{"formula": "amorphous SiO2 with 4.1 OH/nm²", "case": "(cyclopentadienyl)tris(dimethylamido)hafnium adsorbed on a full inhibitor layer of butanoic acid (bound by nPrCOOH + OH* → C4H7O2* + H2O; 3.4 per nm²), 1.45 nm² cell, gas at 10 Pa", "xc": "transition-state theory on optB88-vdW//r²SCAN+rVV10", "remark": "not checked against measurements; one patch of a glass that a learned potential made; the slab has a lower form; with estimated vibrations", "log10 θ_mol,eq (fractional, non-reactive) at 250 °C": -4.6}
{"formula": "amorphous InGaZnO4 with a low mass density of 5.53 g cm⁻³", "case": "Ga atom (bonded to 4 O; 4.00 Å from the defect) at interstitial H (charge +1; as a hydroxyl; nearest metals Ga at 2.4 Å, In at 2.7 Å, Ga at 2.8 Å, Zn at 2.9 Å and Ga at 2.9 Å)", "xc": "HSE06 on r²SCAN geometries", "remark": "such values missed their lab check; a learned potential made the glass", "⁷¹Ga quadrupolar coupling constant C_Q [MHz]": 13.3}